Task: estimate the DFT (r2SCAN) result for a substitutional Se impurity (Se_Ge) in α-Ge (at the measured lattice, charge +2) (remark: such values missed their lab check; one k-point can split like atoms by about 0.3 eV).
Answer: initial-state Ge 2p binding-energy shift from the perfect crystal (mean over 4 atoms 2.6 Å from the defect's centre) 1.13 eV and initial-state Ge 2p binding-energy shift from the perfect crystal (mean over 12 atoms 4.0 Å from the defect's centre) 0.46 eV